Task: estimate the r2SCAN meta-GGA result for a neutral S-site vacancy (site 1 of 3) in Zr2S3Te [C2/m, no. 12] (36-atom cell, from the pure elements) (remark: doubtful: it includes the strain energy of another functional's geometry).
Answer: formation energy E_f 3.68 eV